DFT results

Calculations on ZnAl2S4(100) (Fd-3m) on top of RuIn3(001) (P42/mnm) with r2SCAN+rVV10 yield a W_sep of 1.54 J/m2, a shortest distance across the interface of 2.44 Å and an interface dipole potential of 1.59 eV. Calculations on MgF2(100) (P42/mnm) on top of W(110) (Im-3m) with r2SCAN+rVV10 (remark: an idealized interface; this method failed its lab check) yield an ion-clamped inverse interfacial capacitance C_i⁻¹ of 0.7 m²/F and an interface contribution to EOT (frozen ions) of 0.2 Å. Calculations on Ni3P(100) (I-4) on top of InP(110) (F-43m) with r2SCAN+rVV10 (remark: this method failed a lab check: work of separation) yield a W_sep of 1.90 J/m2. With r2SCAN with HSE06 band edges, we obtain for a ScIr2/diamond(100) Schottky junction (remark: this method failed its lab check) an electron barrier height of 3.97 eV and a hole barrier height of 1.33 eV. With r2SCAN with HSE06 band edges, we obtain for an ErSi/Si(111) Schottky junction (remark: this method failed its lab check; 4f levels left out) an electron barrier height of 0.43 eV and a hole barrier height of 0.68 eV. Measurements on ErSi on Si find a Schottky barrier for electrons of 0.28 eV (film, to inversion layer on p-type Si) and a Schottky barrier for holes of 0.84 eV (p-type substrate). With r2SCAN meta-GGA, we obtain for a Sn/InAs(110) Schottky junction an interface energy per unit area of 0.37 J/m2. With r2SCAN+rVV10 with HSE06 band edges, we obtain for the Sn(100) (I41/amd)/CaF2(111) (Fm-3m) interface (remark: this method failed a lab check: a barrier's change between two metals on one substrate) an electron barrier height of 3.73 eV and a hole barrier height of 5.77 eV. Calculations on a-SiO2/largely crystalline HfO2 with a mixed SrO_x–BaO_x layer (75% Sr, 25% Ba) with r2SCAN meta-GGA (remark: a learned potential made the glass) yield a gate threshold voltage shift of -1.080 V, an extra thickness of 2.668 Å and a ΔE per cation vs. crystalline oxide of -1.168 eV. With r2SCAN+rVV10 with HSE06 band edges, we obtain for a GeSb2Te4(0001) (R-3m)/Ca2SnO4(010) (Pbam) heterostructure a VBO (GeSb2Te4 − Ca2SnO4) of 2.54 eV. Calculations on Zn0.875Mg0.125S/GaAs0.1875P0.8125 on Zn0.875Mg0.125S(110) with HSE06 + SOC (remark: this method failed a lab check: barrier for electrons) yield a CBO (GaAs0.1875P0.8125 − Zn0.875Mg0.125S) of -0.114 eV. With dielectric-dependent PBE0, we obtain for a-Sc0.6Nb0.4O1.9 on GaN (remark: a learned potential made the glass) a calculated E_g,ins of 5.689 eV. Calculations on Bi_Si substitutional impurity at the NiSi2(110)∥Si(110) interface (1.59×10¹⁴ per cm²) with r2SCAN meta-GGA (remark: an idealized interface; this method failed its lab check) yield an energy on the substitutional site in the interior of Si relative to the main interface site of 0.55 eV, a ΔE vs. main interface site (Si site, atomic layer 5 of Si) of 0.47 eV, an energy for Si-site substitution in the third atomic layer of Si with respect to the main interfacial site of 0.33 eV, an energy for Si-site substitution in the second atomic layer of Si with respect to the main interfacial site of 0.04 eV, an energy with respect to the main interfacial site when replacing Si in the first atomic layer of silicon of 0.00 eV and a relative energy when substituting for Si in the first NiSi2 atomic layer (main interface site = 0) of 0.12 eV.